wurtzite GaN [P6₃mc], Pt_Ga, N↑ − N↓ equivalent to 2 μB at q = -1 and 1 μB at q = -2 | HISS (remark: this method missed its lab check) | (1-/2-) double acceptor level above the valence band 3.50 eV | (1-/2-) double acceptor level below the conduction band 0.55 eV
cubic C [Fd-3m], Cl_C | HSE06 (remark: the host's gap may be too narrow) | (2+/1+) double donor level above the valence band 1.41 eV | (2+/1+) double donor level below the conduction band 3.89 eV | (1+/0) donor level above the valence band 2.57 eV | (1+/0) donor level below the conduction band 2.73 eV | (0/1-) acceptor level above the valence band 3.85 eV | (0/1-) acceptor level below the conduction band 1.45 eV
ferroelectric orthorhombic HfO₂, Niᵢ | r2SCAN with HSE06 band edges (remark: a lower state may be missing; less sure for a partly filled d or f shell; an unsure finite-size correction; the carriers may be the host's own; a charge may not be stable; the host's gap may be too narrow) | (4+/3+) transition level above the valence band 0.68 eV | (4+/3+) transition level below the conduction band 5.41 eV
alpha-Si₃N₄ [P31c], Pdᵢ | G0W0@r2SCAN + r2SCAN relaxation energies (remark: a lower state may be missing; less sure for a partly filled d or f shell; a charge may not be stable; an unsure finite-size correction; the carriers may be the host's own; the host's gap may be too narrow; not converged with the cell's size; not checked against measurements) | (2-/4-) transition level above the valence band 6.47 eV
rutile SnO₂ [P4₂/mnm], Si_Sn | HSE06 (remark: the host's gap may be too narrow) | (1+/0) donor level above the valence band 0.51 eV | (1+/0) donor level below the conduction band 2.36 eV
rhombohedral YOF [R-3m], N on F's site | HSE06 (remark: the host's gap may be too narrow) | (3+/2+) triple donor level above the valence band 1.69 eV | (3+/2+) triple donor level below the conduction band 4.94 eV | (2+/1+) double donor level above the valence band 2.14 eV | (2+/1+) double donor level below the conduction band 4.49 eV | (1+/1-) transition level above the valence band 2.96 eV | (1+/1-) transition level below the conduction band 3.67 eV
an extra Mg atom in amorphous SiO2, mean over cells' lowest sites | DD-PBE0 on r2SCAN geometries (remark: not checked against measurements; a learned potential made the glass) | (2+/0) transition level above the valence band 6.33 eV
Sn_Se point defect in unsupported puckered 2D SnSe | HSE06 (remark: such values missed their lab check) | (0/1-) acceptor level above the valence band 1.01 eV | (0/1-) acceptor level below the conduction band 0.59 eV | absolute (0/-1) transition level (vacuum level = 0) -3.77 eV | (1-/2-) double acceptor level above the valence band 1.31 eV | (1-/2-) double acceptor level below the conduction band 0.29 eV | absolute (-1/-2) transition level (vacuum level = 0) -3.46 eV